Calculated properties

bare Cu(111) surface, (dimethylamino)trimethylsilane adsorbed, 0.88 nm² cell / r²SCAN+rVV10 / shortest distance from the molecule's N to the surface's Cu: 2.36 Å / elongation of the molecule's most stretched Si-N bond on adsorption: 4 % / net Bader charge of the adsorbed molecule: 0.00 e